r2SCAN+rVV10 predicts that a Si atom (in Cl3Si; bonded to 3 Cl, and to 3 Pd of the surface) of reacted SiCl4 (split into Cl3Si (on Pd) and Cl (on Pd)) on clean Pd(111) (coverage 0.95 per nm²) (remark: other products may be lower) has a length of the shortest silicon–chlorine bond of 2.10 angstrom, a largest bonded Si–Cl distance of 2.20 angstrom, a closest Si–Pd contact distance to the surface of 2.39 angstrom, a max. Si-Pd bond length (adsorbate-substrate) of 2.44 angstrom and a height h above the top non-H atom of the adsorbate-free slab of 1.8 angstrom. r2SCAN+rVV10 predicts that a Si atom (in Cl5Si2; bonded to 3 Cl and Si) of reacted Si2Cl6 (split into Cl5Si2 (on Cu) and Cl (on Cu)) on bare Cu(100) (coverage 0.99 per nm²) (remark: other products may be lower) has a length of the shortest silicon–chlorine bond of 2.04 angstrom, a largest bonded Si–Cl distance of 2.09 angstrom, a r(Si-Si) of 2.38 angstrom and a height h above the top non-H atom of the adsorbate-free slab of 3.1 angstrom. r2SCAN+rVV10 gives a Si atom (bonded to 3 Cl and Si, and to O of the surface) of intact adsorbed Si2Cl6 on clean m-ZrO2(-111) (coverage 0.75 per nm²) (remark: at best metastable, as a reacted form is lower) a length of the shortest silicon–chlorine bond of 2.16 angstrom, a largest bonded Si–Cl distance of 2.21 angstrom, a r(Si-Si) of 2.36 angstrom, a silicon–oxygen bond distance to the surface of 1.68 angstrom and a height h above the top non-H atom of the adsorbate-free slab of 1.7 angstrom.